Computed values

Calculations on Mg₅NiAu₄ (P4/mmm) with r2SCAN yield an optical reflectivity R at 450 nm of 81 %, an optical reflectivity R at 550 nm of 80 %, an optical reflectivity R at 633 nm of 80 % and an optical reflectivity R at 650 nm of 80 %.
With r2SCAN+rVV10 shifted to the HSE06 gap, we obtain for Ba3P2Se8 (P-3m1) a static refractive index n(0) of 2.45, a high-frequency dielectric constant of 6.01, a 589 nm refractive index of 2.68, a birefringence Δn at long wavelengths of 0.015, a birefringence at 589 nm of 0.060 and an absorption threshold for vertical transitions at α = 1 μm⁻¹ of 2.22 eV.
With r2SCAN, we obtain for Cu₂ZnSbS₄ (I4̄2m) an average Bader charge of Cu of 0.56 e, an average Bader charge of Zn of 0.93 e, an average Bader charge of Sb of 1.28 e and an average Bader charge of S of -0.83 e.
With r2SCAN+rVV10, we obtain for Rb₂U₃Se₈ (C2/m) a net spin moment of 0.15 μ_B/atom.
Calculations on MgRuIr₂Ga₄ (R3̄m) with r2SCAN yield a DOS at the Fermi level (SOC included) of 0.28 per eV per atom.
Calculations on Ce₂FeO₂S₂ (C2/m) with r2SCAN yield an electric field gradient Vzz at Fe of 5.03 ×10²¹ V/m², a η of the EFG at Fe of 0.23, an electric field gradient Vzz at O of 2.10 ×10²¹ V/m², a η of the EFG at O of 0.29, a size of the O NMR quadrupolar coupling CQ of 1.30 MHz and a highest ν_NQR(O) of 0.384 MHz.
With r2SCAN + spin-orbit coupling, we obtain for Rb₂Pt(OH)₆ (P3̄) a valence-band spin-splitting energy of 0.00 meV, a linear-in-k valence-band spin-splitting parameter of 0.00 eV Å, a spin-orbit-induced spin splitting in the conduction band of 0.00 meV and a spin-splitting strength α in the conduction band of 0.00 eV Å.
With r2SCAN, we obtain for VNi2Pd6 (C2/m) a resistivity–mean free path product along the worst axis of 14.4 ×10⁻¹⁶ Ω m² and a degree of transport spin polarisation of 27 %.